First-principles data

| compound | case | theory | remark | log10 of the uptake selectivity for Cu(111) over HfO$_{2}$ (ratio of rates) at 150 °C |
|---|---|---|---|---|
| clean Cu(111) compared with amorphous HfO$_{2}$ with an OH density of 6.7 nm⁻² | initial uptake of (cyclopentadienyl)tris(dimethylamido)hafnium after the inhibitor pyrrole (100 Pa; a layer with a one-molecule gap in each cell wherever it stays), partial pressure of the precursor: 10 Pa | transition-state theory on optB88-vdW//r²SCAN+rVV10 (no better than guessing on published processes) | r2SCAN+rVV10 missed its lab check on sticking probabilities; first steps on ideal surfaces, not a film's selectivity; one patch of a glass that a learned potential made; this approach missed its lab check on selectivity; uptake on Cu(111) is rough; uptake on HfO2 is rough | -0.1 |